## BaYAuSe3 (P21/m)
r²SCAN+rVV10 shifted to the HSE06 gap results
refractive index extrapolated to infinite wavelength: 2.66
ε_inf: 7.10
n at 589 nm: 2.95
birefringence Δn at long wavelengths: 0.061
birefringence at 589 nm: 0.248
direct-transition absorption onset at α = 1 × 10⁴ cm⁻¹: 1.32 eV

## AlH₄ (P3̄1m, #162)
r²SCAN+rVV10 shifted to the HSE06 gap results
refractive index extrapolated to infinite wavelength: 1.61
ε_inf: 2.59
n at 589 nm: 1.64
birefringence Δn at long wavelengths: 0.127
birefringence at 589 nm: 0.144
V-number: 29

## SrMgAmRuO₆ (Pc, #7)
r²SCAN shifted to the HSE06 gap results
refractive index extrapolated to infinite wavelength: 2.57
ε_inf: 6.58
n at 589 nm: 3.06
birefringence Δn at long wavelengths: 0.046
birefringence at 589 nm: 0.442
direct-transition absorption onset at α = 1 × 10⁴ cm⁻¹: 1.58 eV

## VF₄ (C2/m, #12)
r²SCAN+U+rVV10 shifted to the HSE06 gap results
refractive index extrapolated to infinite wavelength: 1.67
ε_inf: 2.79
n at 589 nm: 1.70
birefringence Δn at long wavelengths: 0.363
birefringence at 589 nm: 0.392
V-number: 37

## Na₂Sc₂VO₆ (C2/m, #12)
r²SCAN+U shifted to the HSE06 gap results
refractive index extrapolated to infinite wavelength: 1.90
ε_inf: 3.63
n at 589 nm: 1.95
birefringence Δn at long wavelengths: 0.215
birefringence at 589 nm: 0.240
V-number: 27

## BaYb₂CoO₅ (Pnma, #62)
r²SCAN+U shifted to the HSE06 gap results
refractive index extrapolated to infinite wavelength: 2.04
ε_inf: 4.17
n at 589 nm: 2.11
birefringence Δn at long wavelengths: 0.095
birefringence at 589 nm: 0.128
V-number: 17

## CH₆CaN₂O₁₀Re₂ (P1̄, #2)
r²SCAN+rVV10 shifted to the HSE06 gap results
refractive index extrapolated to infinite wavelength: 1.81
ε_inf: 3.29
n at 589 nm: 1.85
birefringence Δn at long wavelengths: 0.064
birefringence at 589 nm: 0.067
V-number: 32

## MgFe2O4 (Cmcm)
r²SCAN+U shifted to the HSE06 gap results
refractive index extrapolated to infinite wavelength: 2.22
ε_inf: 4.91
n at 589 nm: 2.33
birefringence Δn at long wavelengths: 0.044
birefringence at 589 nm: 0.063
direct-transition absorption onset at α = 1 × 10⁴ cm⁻¹: 3.20 eV
measured: MgFe2O4 (spinel, Fd-3m): refractive index = 2.35 (at 589 nm)

## CsKIrF₆ (P312, #149)
r²SCAN shifted to the HSE06 gap results
refractive index extrapolated to infinite wavelength: 1.46
ε_inf: 2.12
n at 589 nm: 1.47
birefringence Δn at long wavelengths: 0.012
birefringence at 589 nm: 0.019
direct-transition absorption onset at α = 1 × 10⁴ cm⁻¹: 5.29 eV

## Co₃SnO₈ (P6₃mc, #186)
r²SCAN+U shifted to the HSE06 gap results
refractive index extrapolated to infinite wavelength: 2.66
ε_inf: 7.06
n at 589 nm: 2.97
birefringence Δn at long wavelengths: 0.266
birefringence at 589 nm: 0.356
direct-transition absorption onset at α = 1 × 10⁴ cm⁻¹: 2.57 eV

## arupite (Ni₃(PO₄)₂·8H₂O)
r²SCAN+U+rVV10 shifted to the HSE06 gap results
refractive index extrapolated to infinite wavelength: 1.63
ε_inf: 2.66
n at 589 nm: 1.64
birefringence Δn at long wavelengths: 0.032
birefringence at 589 nm: 0.033
V-number: 70
measured: refractive index = 1.68 (arupite, at 589 nm, greatest principal value)

## CsFe(SeO4)2 (P-3m1)
r²SCAN+U shifted to the HSE06 gap results
refractive index extrapolated to infinite wavelength: 1.71
ε_inf: 2.93
n at 589 nm: 1.75
birefringence Δn at long wavelengths: 0.008
birefringence at 589 nm: 0.013
V-number: 21

## CsK₂AgO₂ (I4/mmm, #139)
r²SCAN+rVV10 shifted to the HSE06 gap results
refractive index extrapolated to infinite wavelength: 1.89
ε_inf: 3.57
n at 589 nm: 1.97
birefringence Δn at long wavelengths: 0.171
birefringence at 589 nm: 0.216
V-number: 14

## CdZnSi2P4 (I-4)
r²SCAN shifted to the HSE06 gap results
refractive index extrapolated to infinite wavelength: 3.03
ε_inf: 9.17
n at 589 nm: 3.35
birefringence Δn at long wavelengths: 0.007
birefringence at 589 nm: 0.013
direct-transition absorption onset at α = 1 × 10⁴ cm⁻¹: 2.71 eV

## LiScCl4 (P2/m)
r²SCAN+rVV10 shifted to the HSE06 gap results
refractive index extrapolated to infinite wavelength: 1.81
ε_inf: 3.29
n at 589 nm: 1.85
birefringence Δn at long wavelengths: 0.088
birefringence at 589 nm: 0.100
V-number: 31

## K₃Pr₂TmTe₆ (C2/m, #12)
r²SCAN+rVV10 shifted to the HSE06 gap results
refractive index extrapolated to infinite wavelength: 2.50
ε_inf: 6.27
n at 589 nm: 2.83
birefringence Δn at long wavelengths: 0.186
birefringence at 589 nm: 0.347
direct-transition absorption onset at α = 1 × 10⁴ cm⁻¹: 2.70 eV

## C₈H₁₆HgMnN₁₂S₈ (I4̄, #82)
r²SCAN+rVV10 shifted to the HSE06 gap results
refractive index extrapolated to infinite wavelength: 1.88
ε_inf: 3.54
n at 589 nm: 1.94
birefringence Δn at long wavelengths: 0.177
birefringence at 589 nm: 0.194
V-number: 23

## RuBi₄I₂ (I4/m, #87)
r²SCAN+rVV10 shifted to the HSE06 gap results
refractive index extrapolated to infinite wavelength: 3.50
ε_inf: 12.2
n at 589 nm: 3.72
birefringence Δn at long wavelengths: 0.356
birefringence at 589 nm: 0.445
direct-transition absorption onset at α = 1 × 10⁴ cm⁻¹: 1.33 eV

## TlAlO2 (Fd-3m)
r²SCAN shifted to the HSE06 gap + SOC results
refractive index extrapolated to infinite wavelength: 2.17
ε_inf: 4.72
n at 589 nm: 2.29
V-number: 13
direct-transition absorption onset at α = 1 × 10⁴ cm⁻¹: 3.43 eV
calculated offset of the absorption onset above the band gap: 0.63 eV

## Ba(OH)Br·2H₂O (P4/nmm, #129)
r²SCAN+rVV10 shifted to the HSE06 gap results
refractive index extrapolated to infinite wavelength: 1.70
ε_inf: 2.88
n at 589 nm: 1.72
birefringence Δn at long wavelengths: 0.025
birefringence at 589 nm: 0.028
V-number: 49

## C4H14MnN8O6 (P-1)
r²SCAN+rVV10 shifted to the HSE06 gap results
refractive index extrapolated to infinite wavelength: 1.73
ε_inf: 2.98
n at 589 nm: 1.87
birefringence Δn at long wavelengths: 0.541
birefringence at 589 nm: 0.766
direct-transition absorption onset at α = 1 × 10⁴ cm⁻¹: 2.18 eV

## CuSeO3 (P21/c)
r²SCAN shifted to the HSE06 gap results
refractive index extrapolated to infinite wavelength: 1.95
ε_inf: 3.80
n at 589 nm: 2.01
birefringence Δn at long wavelengths: 0.088
birefringence at 589 nm: 0.098
V-number: 20

## C10H10N4O6 (Fdd2)
r²SCAN+rVV10 shifted to the HSE06 gap results
refractive index extrapolated to infinite wavelength: 1.76
ε_inf: 3.10
n at 589 nm: 1.80
birefringence Δn at long wavelengths: 0.411
birefringence at 589 nm: 0.455
V-number: 24

## RbKSb2O4 (C2)
r²SCAN shifted to the HSE06 gap results
refractive index extrapolated to infinite wavelength: 1.89
ε_inf: 3.57
n at 589 nm: 1.95
birefringence Δn at long wavelengths: 0.165
birefringence at 589 nm: 0.186
V-number: 20